First-principles data

According to GGA-PBEsol, the band of the antisymmetric N-C stretch of CH3 bonded to N (mixed with the rock of CH3 bonded to N; one mode per cell) at the reacting site after the step O-Hf(C5H5)(NMe2)2* → O-HfH(C5H5)(NMe2)* + MeN=CH2 (earlier: HfCp(NMe2)3 binds at O-H and loses NMe2 as HNMe2) on α-cristobalite SiO2(101) with 4.9 single silanols per nm² (1.6 nm² cell) (remark: the product may have lower forms) has a mean bond distance of the stretching bonds of 1.446 Å.

According to HSE06 ΔSCF on r2SCAN+rVV10 geometries, an O atom (in CO; bonded to C) of reacted CO (inserted into a surface Si-N bond) on amorphous Si3N4 slab with 4.3 F/nm² and 4.3 NH/nm² on its surface (areal coverage of 0.86 per square nanometer) (remark: not checked against measurements; one small patch, and a learned potential made the glass; the surface is metastable, as it has a lower form; other products may be lower) has an O 1s BE shift (reference: O attached to C in CO vapor) of -6.70 eV.

According to r2SCAN+rVV10, one B atom on free-standing monolayer h-BN with a 21.8° tilt boundary of pentagons and heptagons, with B-B bonds (the relaxed defect's two sides differ, and one is called the upper) (remark: barely checked against measurements) has an adsorption energy at the most favorable site (isolated-atom reference, positive if exothermic) of 2.88 eV and a ΔE_trap at the deepest site (relative to a pristine-sheet adatom, negative if trapped) of -2.24 eV.

According to HSE06, the (Mg_Al + Ti_Al) complex in wurtzite AlN (charge -1, spin 1/2, about Cs symmetry, nucleus: Al with 4 N at 1.85 to 1.89 Å, 3.03 Å from the atom with the most spin, mean of 2 alike) (remark: the isotropic part lacks core polarization) has an a_iso(²⁷Al) of 14.8 MHz and a ²⁷Al anisotropic hyperfine constant b (A∥ = a + 2b) of 0.77 MHz.

At the r²SCAN level, Cl at a vacancy trap on the W sublattice of CW2 [P-31m] (V_W-trapped Cl, 3 W/5 C coordination, host C relaxed away from lattice sites, V_W formation counted, referenced to Cl2(g) and pure W) (remark: not checked against measurements) shows a heat of solution without zero-point correction of 2.84 eV and an E_sol (with ZPE) of 2.89 eV.

At the r²SCAN level, interstitial F (F_i) diffusion in NiSi2 [Fm-3m] (at the top of the highest barrier on the 3D diffusion pathway, 2 Si and 1 Ni neighboring F) shows a partial charge on fluorine from Bader analysis of -1.01 e and a Bader atomic volume of fluorine of 9.1 Å3.

According to GGA-PBEsol, Zr migration by the vacancy mechanism in zinc-blende InP [F-43m] (path: the lowest for long-range travel, on In's site, paired with a vacancy of In, charge -2) (remark: the same calculation in r2SCAN missed its lab check) has a lowest principal component of the activation elastic dipole tensor, transition state minus the orientation average of the ground state (positive if the crystal expands) of -2.4 eV, a second-largest eigenvalue of the migration dipole tensor P_sad − ⟨Pgs⟩, ground state averaged over its orientations, positive sign for dilation of 1.6 eV and a maximum eigenvalue of the elastic dipole difference P_saddle − ⟨Pgs⟩, with ⟨ ⟩ the average over orientations (positive = expansive) of 4.3 eV.

According to RPBE ΔSCF on r2SCAN+rVV10 geometries, a C atom (in C9H9O3Ru; bonded to 2 H, C and Ru; C-C 1.43 Å, C-Ru 2.18 Å) of the adsorbed product of the step Ru(dmbd)(CO)3 → C9H9O3Ru* + H* (Ru(dmbd)(CO)3 dissociates at a C-H bond of one of the diene's methyls; dmbd = 2,3-dimethylbutadiene) on Pt(111), with a quarter layer of O in fcc hollows (2×2) (coverage 0.94 per nm²) (remark: not checked against measurements; the program warned about the relaxation's electronic state; the product may have lower forms) has a core-level C 1s binding-energy shift (relative to C bonded to 2 H, C and Ru in gaseous Ru(dmbd)(CO)3, after adding the adsorbate-free surface's work function) of -0.38 eV.

According to r2SCAN ΔSCF on r2SCAN+rVV10 geometries, a surface Si atom (bonded to 4 Ti and Si, and to C of the adsorbate; level with the adsorbate-free surface's top heavy atom) beside intact adsorbed CF on clean C54-TiSi2(001) slab (areal coverage of 0.64 per square nanometer) (remark: its lab check passed, but had no case like this; the thin slab distorts; the surface is metastable, as it has a lower form; at best metastable, as a reacted form is lower) has an EB(Si 2p3/2) (EF = 0, calibrated to one experimental line) of 99.33 eV, a Si 2p3/2 core-level shift with respect to the substrate line of 0.35 eV, a Si 2p3/2 BE shift from the substrate line (initial-state part only) of 0.29 eV and a Si 2p3/2 core-level shift from the substrate line (final-state part only) of 0.06 eV.

According to r²SCAN, an O atom (bonded to 2 In and 1 Zn; 3.41 Å from the defect) at an O vacancy with one H 2.7 Å away (charge -1; as H on metal; the missing O was bonded to 3 In and 1 Zn; the metals nearest to the vacant site are In at 1.5 Å, In at 2.1 Å, Zn at 2.2 Å, In at 2.4 Å and In at 3.7 Å) in amorphous In-Zn oxide (In:Zn = 2:1) (remark: such values missed their lab check; a learned potential made the glass; it may ionize in a larger cell; metals trap two of the electrons, and in HSE06 such forms are almost never as stable as charge +1) has a ¹⁷O quadrupole coupling C_Q (eQV_zz/h) of 4.63 MHz and an EFG tensor asymmetry of 0.12.

According to harmonic transition-state theory on optB88-vdW//rev-vdW-DF2, surface Ni(CO)4 splitting into Ni(CO)3 and CO, all adsorbed, on Al/Ni-terminated NiAl(110) precovered with 2.1 CH3CH(CH2)CH3 per nm² (0.94 nm² of surface per periodic cell) (remark: the same calculation in rev-vdW-DF2 missed its lab check on clean surfaces' barriers; an adsorbed state may be short-lived; no saddle, as the path falls straight to the products; may be too fast, as any rise to the separated fragments isn't counted) has a log10(k1/s⁻¹), forward step, T = 200 °C of 12.3, a log10(k1/s⁻¹), forward step, T = 300 °C of 12.4 and a log10(k1/s⁻¹), forward step, T = 400 °C of 12.5.

According to HSE06, Co_i in zircon-type HfO4Si (most stable configuration on the diffusion path) (remark: a rival form or path lies close; not checked against measurements) has a relaxation volume ΔV_rel of the 0 charge state of 6.8 Å3.

At the B2GP-PLYP-D3(BJ)//ωB97X-D3(BJ) level, the gas-phase dissociation Y(vinyl)3 → Y(vinyl)2 + C2H3 (remark: not checked against measurements) shows a ΔE_diss(0 K) of 3.51 eV.

According to r2SCAN+rVV10//rev-vdW-DF2, N2H4 adsorbed on Ru(10-15) precovered with 2.4 Me-amd per nm² (1.69 nm² cell, Me-amd: N,N'-dimethylacetamidinate) (remark: the same calculation in rev-vdW-DF2 missed its lab check on clean surfaces; the clean surface's cell may differ in width) has an E_ads − E_ads(clean surface), positive if weaker of 0.63 eV.

At the RPBE level, a single Mn adatom on Cu(110) under 1.5% of biaxial compression (remark: not checked against measurements) shows an Ea for hopping along the fast-diffusion direction of 0.147 eV, an adatom migration barrier for hopping in the second most favourable direction of 0.955 eV and an exchange diffusion barrier with a surface atom of 0.154 eV.

At the HSE06-D3//r2SCAN+rVV10 level, PH3 adsorbed at the bare (100) facet of NiO (adsorbed as the whole molecule, 0.73 per square nanometre) (remark: not checked against measurements; no Hubbard U) shows an E_ads (negative for stable adsorption) of -0.73 eV.